[r²SCAN] B4 ZnO, Li_Zn-Li_i pair, charge 0, atom: Li with 4 O at 1.82 to 2.04 Å, 1 Li at 2.07 Å and 3 Zn at 2.45 to 2.54 Å, part of the defect: ground-state partial charge on lithium from Bader analysis = 0.84 e
[r²SCAN] monoclinic Ga2O3, Li_Ga-Li_i pair, charge -1, on the Ga site with 6 O at 1.94 to 2.08 Å, atom: Li with 6 O at 1.83 to 2.37 Å and 1 Li at 2.16 Å, part of the defect: ground-state partial charge on lithium from Bader analysis = 0.86 e